Task: estimate the r²SCAN on HSE06 geometries result for the Pt_Ti defect in rutile titanium(IV) oxide (charge +1, spin 1/2, about C1 symmetry, nucleus: Pt with 6 O at 1.90 to 1.99 Å, part of the defect, 1.9 Å from the atom with the most spin) (remark: transition-metal guests' couplings missed their lab check; much of the isotropic part may be the PAW potential's error; the orbital term is left out, and may be large; in a test radical the isotropic part was over 25% off the all-electron value).
Answer: isotropic ¹⁹⁵Pt hyperfine coupling a -415 MHz